Simulation summary

## layered hexagonal Al<sub>0.67</sub>Sc<sub>0.33</sub>N doped with 8.33 cat% La, held flat, lattice-matched in plane to wurtzite (0001), biaxially strained by 0%, one SQS supercell (Al<sub>28</sub>Sc<sub>16</sub>La<sub>4</sub>N<sub>48</sub>)
r2SCAN+rVV10 results
effective coordination number of Al: 3.4
mean bond length of Al: 1.862 Å
effective coordination number of Sc: 4.0
mean bond length of Sc: 2.049 Å
effective coordination number of La: 4.3
mean bond length of La: 2.278 Å

## α-cristobalite SiO2(101) with 4.9 Si-CH3 per nm², surface O atom (bonded to 2 Si; 2.8 Å below the surface's top heavy atom; one of 8 alike)
PBEsol ΔSCF on r2SCAN+rVV10 geometries results
remark: its lab check passed, but had no case like this
core-level O 1s binding energy (from the vacuum level, calibrated to one measured line): 536.82 eV

## clean amorphous InGaZnO<sub>4</sub> surface, surface Zn atom (bonded to 3 O, and to O of the adsorbate; 1.5 Å below the adsorbate-free surface's top heavy atom) beside intact adsorbed CO2, adsorbed at an areal density of 0.86/nm²
PBEsol ΔSCF on r2SCAN+rVV10 geometries results
remark: its lab check passed, but had no case like this; one small patch, and a learned potential made the glass; its calibration, in a metal, may not carry over; a bond of the surface opens
core-level Zn 2p3/2 binding energy (from the vacuum level of the adsorbate-free surface, calibrated to one measured line): 1027.33 eV

## costibite CoSbS (Pmn2<sub>1</sub>), structure optimized with r2SCAN, axes chosen so that c > b > a
r2SCAN + Boltzmann transport with a constant relaxation time results
remark: this method missed its lab check on Hall coefficients for a constant mean free path; its Fermi surface is small, so slight doping could change this greatly; it has a gap, or nearly one, in some functional, so may be no metal; a component's sign depends on the scattering that is assumed
ordinary weak-field Hall coefficient at 295 K (negative if electron-like) (field along a): 63.8 ×10⁻¹⁰ m³/C
ordinary weak-field Hall coefficient at 295 K (negative if electron-like) (field along b): 363 ×10⁻¹⁰ m³/C
ordinary weak-field Hall coefficient at 295 K (negative if electron-like) (field along c): 291 ×10⁻¹⁰ m³/C
ordinary weak-field Hall coefficient at 295 K (negative if electron-like) (averaged over directions): 240 ×10⁻¹⁰ m³/C